Calculated properties

Formula  Case  Theory  Remark  Segregation energy from the fifth atomic layer to the top atomic layer, with that site's H gone to the gas as ½ H2 (negative if favourable) [eV]
H-terminated (110) face of diamond  neutral S atom on C's site, slab model with a 1.07 nm² lateral cell  r²SCAN+rVV10  this method missed its lab check; a carrier lies partly on the slab's underside; includes a rearrangement of the surface; its electronic state is in doubt; the reference's carrier lies at the surface, so it depends on that one's depth  -6.19